First-principles data

When Mn on free-standing pristine 1L 1H-WSe<sub>2</sub> under +4% biaxial strain (tensile) (adsorbed state, relaxed) is calculated with r²SCAN+rVV10, the Bader charge on the Mn atom is 0.71 e, the shortest Mn–Se interatomic distance is 2.65 Å and the shortest Mn–W interatomic distance is 3.25 Å.
When Mn interstitial in carbon-doped oxide (SiCOH) with CH3:Si = 2:3 (in charge state 0, mean value across supercells) is calculated with r²SCAN (remark: the glass is a bond-switching model), the Bader charge of Mn at the start of migration is 1.20 e, the net spin moment at the start of migration is 5 μ_B, the nearest-neighbour distance of Mn in the initial state of migration is 1.69 Å and the strain energy of the glass in the initial state of migration is 5.13 eV.